Simulation summary

2H-chromium diselenide, at 300 K / r2SCAN+rVV10 / size of cubic forces relative to harmonic forces in per cent for classical thermal motion 16 / 100 × τ$_{4ph}$⁻¹/τ$_{total}$⁻¹ for heat-carrying modes 4 / 100 × κ$_{C}$/(κ$_{P}$ + κ$_{C}$) 0.00
BaMn$_{2}$O$_{8}$P$_{2}$ in No. 148, at 600 K / r2SCAN+U / size of cubic forces relative to harmonic forces in per cent for classical thermal motion 20 / 100 × τ$_{4ph}$⁻¹/τ$_{total}$⁻¹ for heat-carrying modes 22 / 100 × κ$_{C}$/(κ$_{P}$ + κ$_{C}$) 31